Task: estimate the PBE+D3(BJ) result for a neutral Sr vacancy (7-fold site) in Sr3GaP3 in Cmce (28-atom cell, from the pure elements) (remark: doubtful: it includes the strain energy of another functional's geometry).
Answer: defect formation enthalpy ΔHf 4.71 eV

Task: estimate the DFT-PBE result for a neutral Cr vacancy in MoCrCN in Pmm2, No. 25 (32-atom supercell, referenced to the pure elements).
Answer: defect formation enthalpy ΔHf 2.78 eV

Task: estimate the DFT-PBE result for a neutral Ca vacancy in Pt₃CaO₄ in Pm3̄n, No. 223 (32-atom supercell, referenced to the pure elements).
Answer: defect formation enthalpy ΔHf 4.42 eV

Task: estimate the DFT (LDA) result for a neutral Te-on-Mo antisite (next to 3 S and 3 Se) in Mo2SSe2Te in P3m1 (24-atom cell, from the pure elements) (remark: doubtful: it includes the strain energy of another functional's geometry).
Answer: defect formation enthalpy ΔHf 4.89 eV

Task: estimate the MACE-MPA-0 (machine-learned potential) result for a neutral W vacancy (site 2 of 2) in MoW₂NbSe₈ in Pmm2, No. 25 (24-atom supercell, referenced to the pure elements) (remark: doubtful: it includes the strain energy of another functional's geometry).
Answer: defect formation enthalpy ΔHf 2.81 eV

Task: estimate the PBE+D3(BJ) result for a neutral Se vacancy (site 2 of 3) in ordered InSe₀.₇₅S₀.₂₅ in P3m1, No. 156 (32-atom supercell, referenced to the pure elements).
Answer: defect formation enthalpy ΔHf 2.28 eV

Task: estimate the MACE-MPA-0 (machine-learned potential) result for a neutral Cl vacancy (5-fold site) in Suzuki-type MgLi₆Cl₈ (30-atom supercell, referenced to the pure elements).
Answer: defect formation enthalpy ΔHf 3.27 eV

Task: estimate the PET-MAD-S 1.6 (machine-learned potential) result for neutral Li in an interstitial position in PbGe₇ in Pmm2, No. 25 (32-atom simulation cell, Pb-rich chemical potentials).
Answer: defect formation enthalpy ΔHf -0.34 eV